Crystal, Symmetry, Case, Theory, Remark, Work function Φ [eV], lab value
cubic HfW, Pm-3m, "(110) slab, 11.6 Å slab", r2SCAN, -, 4.41, -
HfRu, -, "(110) film, about 11 Å thick", PBEsol+SOC, -, 4.42, -
As, Cmce, "sheet, 2 layers", LDA, doubtful, 4.21, As (R-3m): work function = 4.72 eV (photoelectric)
K2PbSiTe4, C2/m, "(010) surface, 10.5 Å film", WC, -, 3.75, -